Formula  Case  Functional  Remark  Result
Cl2 adsorbed on a free sheet of graphene  coverage 0.77 per nm², intact  r²SCAN+rVV10  not checked against measurements  ΔE$_{ads}$ (negative means binding) -0.22 eV
dissociative electron capture by gaseous CrO$_2$Cl to give CrO$_2$⁻ and atomic chlorine  -  B2GP-PLYP-D3(BJ)//ωB97X-D3(BJ)  not checked against measurements; the double hybrid and the other functionals disagree; spin-contaminated  reaction threshold energy from thermochemistry at 0 K -0.11 eV
4H-SiC (P63mc) with B on 6.25% of the Si sites (3.0×10²¹ cm⁻³)  periodic array of neutral dopants, site beside 4 C (hexagonal), at the undoped r2SCAN lattice, site symmetry 3m, no spin-orbit coupling  HSE06 on r²SCAN geometries  this method missed its lab check; another form is close in energy, and other methods may prefer it  calculated change in the gap between the host-like VBM and CBM on doping -0.206 eV
reaction AlH3(N(CH3)3)* → AlH2(N(CH3)3)* + H* on Al/Ni-terminated NiAl(110) precovered with 6.4 Cl per nm²  0.94 nm² cell  RPBE//rev-vdW-DF2  the layer rearranges into a higher form than its reference, and a lower one may exist; the search may have missed a lower arrangement of the layer  activation barrier relative to the adsorbed reactant 0.31 eV; apparent activation energy relative to the gas-phase reactant -1.15 eV; transition-state energy relative to that on the clean surface, both referenced to the gas phase -0.20 eV
N_O with added H near the a-HfO$_2$/a-InGaZn$_4$O$_7$ interface  6.7 Å into the amorphous InGaZn4O7 from interface 1  HSE06  one site in one model  total spin magnetization in charge state 0 0.00 μB
NaCl-type MgO with 2 Be substituted for Mg per 16 formula units  lowest arrangement found, stress-free, space group Cc, pseudocubic axes a ≤ b ≤ c  LDA  not checked against measurements  a-axis length 4.122 angstrom; b 4.133 angstrom; cell length c 4.163 angstrom; cell volume per formula unit 17.74 Å^3; max(abs(α − 90°), abs(β − 90°), abs(γ − 90°)) 0.4 deg
ZrO$_2$:Ba (Pca2₁, 3.12% cation-site substitution, 1.56% of O sites vacant for charge balance)  (111) film at -2% biaxial strain, one quasi-random Zr31BaO63 cell, single domain, axis 1 the long one and 3 along the polarization as counted from fluorite  r²SCAN+rVV10  -  clamped-ion piezoelectric stress constant e33 0.60 C/m2; e33 − e33^(0), with e33^(0) the clamped-ion term -2.95 C/m2; clamped-ion elastic stiffness constant c33 426 GPa
solid Zn(C8H16NS2)2 (C8H16NS2 has SMILES CCCN(C(=S)[S-])C(C)CC)  molecular crystal, space group P21/c, 4 formula units per primitive cell, an ordered model of a disordered crystal  r²SCAN+rVV10//rev-vdW-DF2  the same calculation in rev-vdW-DF2 missed its lab check on differences between like compounds; melting and decomposition are ignored  decadic logarithm of the saturation pressure p$_{sat}$ in Pa at 25 °C -10.0; decadic logarithm of the saturation pressure p$_{sat}$ in Pa at 175 °C 0.2; decadic logarithm of the saturation pressure p$_{sat}$ in Pa at 225 °C 2.2; decadic logarithm of the saturation pressure p$_{sat}$ in Pa at 275 °C 3.8; temperature at which the vapour pressure of the solid reaches 1 Torr 496 K
gas-phase dissociation HfCl3(OiPr) → HfCl3 + OiPr  -  PBE0-D3(BJ)//ωB97X-D3(BJ)  not checked against measurements  BDE at 0 K 5.30 eV
a-InGaZnO$_4$ with 6.9 OH/nm²  etch step *Ga + *OH + HCl(g) → *Ga-Cl + H2O(g) (HCl turning OH into H2O, with its Cl going to Ga), 1.16 nm² cell  rev-vdW-DF2//r²SCAN+rVV10  not checked against measurements; no saddle was found; one patch of a glass that a learned potential made; the barrier from the intact adsorbed state is unknown; the surface is metastable, as it has a lower form  E$_a$,overall (largest rise from any state to a later one, incl. desorption) 0.54 eV
Ir(111), with a quarter layer of O in fcc hollows (2×2)  B atom (bonded to 3 H, and to 3 Ir of the surface) of intact adsorbed BH3, coverage 0.98 per nm²  r²SCAN ΔSCF on r²SCAN+rVV10 geometries  not checked against measurements; at best metastable, as a reacted form is lower  B 1s binding energy shift relative to B bonded to 3 H in gas-phase BH$_3$, with the work function of the adsorbate-free surface added -3.08 eV; initial-state component of the B 1s XPS chemical shift with respect to B coordinated by 3 H in gaseous BH$_3$, after addition of the adsorbate-free substrate's work function 1.76 eV; final-state (FS) term of the B 1s CLS (ref. B bound to 3 H in BH$_3$ gas, adsorbate-free surface WF added) -4.84 eV
wurtzite AlN with Be on 4.17% of the cation sites and O on 4.17% of the anion sites  stress-free, one quasi-random Al46Be2N46O2 cell, lowest unconstrained path found for polarization reversal in 48 formula units  PBEsol  not checked against measurements  energy barrier for polarization reversal 89.4 meV per formula unit
dissociative electron capture by gaseous HfF$_2$Cl to give HfF$_2$⁻ and atomic chlorine  -  ωB97M-V//ωB97X-D3(BJ)  not checked against measurements  reaction threshold energy from thermochemistry at 0 K 4.20 eV
dried amorphous SiO$_2$ surface with strained, exposed Si and a free OH density of 1.4 nm⁻²  C atom (in C2H4O; bonded to 3 H and C) of reacted MeCHO (inserted into a surface Si-O bond), coverage 0.69 per nm²  r²SCAN ΔSCF on r²SCAN+rVV10 geometries  its lab check passed, but had no case like this; one small patch, and a learned potential made the glass; the surface is metastable, as it has a lower form; other products may be lower  BE(C 1s) relative to E$_{vac}$ of the surface prior to adsorption (single-line experimental calibration) 290.42 eV
SiH$_2$I(ads) → SiH$_2$(ads) + I(ads) on NiSi(111) with mixed Ni/Si termination  -  rev-vdW-DF2  -  Si-I bond length in the transition state (breaking bond) 2.96 angstrom; transition-state imaginary-mode wavenumber with immobile slab atoms, sign dropped 106 cm⁻¹; net adsorbate charge at the transition state from Bader analysis -0.02 e; ΔZPE‡ (forward) -0.02 eV
gas-phase ion-pair formation e⁻ + BMe2(iPr) → BMe(iPr)⁺ + CH3⁻ + e⁻  -  CCSD(T)//ωB97X-D3(BJ)  not checked against measurements  reaction threshold energy from thermochemistry at 0 K 10.25 eV